Computed values

When Na$_{2}$CuPd$_{2}$O$_{6}$ in C2/m is calculated with r2SCAN+U, the formation enthalpy is -1.1 eV per atom.
When Ca3Cd2Tl in Cmmm is calculated with DFT (r2SCAN), the formation enthalpy is -0.4 eV per atom.
When Tl$_{3}$MoBr$_{7}$ in Cm is calculated with r2SCAN+U+rVV10, the formation enthalpy is -0.8 eV per atom.
When AgPdInF$_{6}$ in P4$_{2}$nm is calculated with DFT (r2SCAN), the formation enthalpy is -1.9 eV per atom.
When Ni5Zn in C2/m is calculated with DFT (r2SCAN), the formation enthalpy is -0.1 eV per atom.
When Ca$_{3}$Au$_{2}$In in P4/mmm is calculated with DFT (r2SCAN), the formation enthalpy is -0.7 eV per atom.
We ran DFT (r2SCAN) on Ag$_{4}$SnSb in P4/mmm and found that its formation enthalpy is 0.1 eV per atom.
We ran DFT (r2SCAN) on Zr$_{6}$Al$_{2}$P in P$\bar{6}$2m and found that its formation enthalpy is -0.7 eV per atom.
We ran DFT (r2SCAN) on SrCa$_{2}$Pd$_{2}$Pt$_{7}$ in R$\bar{3}$m and found that its formation enthalpy is -0.8 eV per atom.
When RbBe$_{2}$MnCl$_{8}$ in P$\bar{1}$ is calculated with r2SCAN+U+rVV10, the formation enthalpy is -1.6 eV per atom.
When CoNiRh$_{14}$ in Amm2 is calculated with DFT (r2SCAN), the formation enthalpy is 0.0 eV per atom.
When SrY$_{5}$ in Amm2 is calculated with DFT (r2SCAN), the formation enthalpy is 0.1 eV per atom.